Within DFT-LDA, K2Li2PtO4 [C2/m] (remark: doubtful: it includes the strain energy of another functional's geometry) is found to have a formation energy per atom of -1.60 eV/atom. Mg2ZrAu4Ge [No. 123] was studied in rVV10, where its formation energy per atom equals -0.41 eV/atom. V2TaIr [P42/mmc] was studied in DFT-LDA, where its formation energy per atom equals -0.40 eV/atom. Within HSE, KLiHgS2 [I-4m2] is found to have a formation energy per atom of -0.93 eV/atom. Within PET-OMAD-S (machine-learned potential), TiCuZnAl [No. 47] is found to have a formation energy per atom of -0.26 eV/atom. CsKBe2Br6 [No. 8] was studied in HSE, where its formation energy per atom equals -1.53 eV/atom. HfTaGe4 [No. 12] was studied in GGA-PBEsol, where its formation energy per atom equals -0.31 eV/atom. Within BEEF-vdW, Ti2Ir [No. 139] is found to have a formation energy per atom of -0.71 eV/atom. Within HSE, magnesium silicon nitride [No. 166] (remark: doubtful) is found to have a formation energy per atom of -0.15 eV/atom. Within AM05, Ca3Ag2Si [No. 123] is found to have a formation energy per atom of -0.30 eV/atom. ZrNiSi4 [No. 166] was studied in HSE (remark: doubtful: it includes the strain energy of another functional's geometry), where its formation energy per atom equals -0.42 eV/atom. Within PET-MAD-S 1.6 (machine-learned potential), ZnSnPAs [No. 24] is found to have a formation energy per atom of -0.27 eV/atom. Within GGA-PBEsol, TiIrGeSi [No. 99] is found to have a formation energy per atom of -0.46 eV/atom. copper diselenite [No. 15] was studied in SevenNet-0+D3(BJ) (machine-learned potential) (remark: not the ground state), where its formation energy per atom equals -0.74 eV/atom. Within PBEsol+D3, HgSb2Se2Cl2 [No. 12] (remark: doubtful: it includes the strain energy of another functional's geometry) is found to have a formation energy per atom of -0.44 eV/atom. SrRu2O6 [No. 162] was studied in TPSS (remark: doubtful: it includes the strain energy of another functional's geometry), where its formation energy per atom equals -1.42 eV/atom.